Calculated properties

rhombohedral Mg2Cd2HgTe5 (R3m); HLE17; CBM effective mass: 0.13 m_0
rhombohedral RuNi4 (R-3m); MACE-MPA-0 (machine-learned potential); cell volume per atom: 11.7 Å³/atom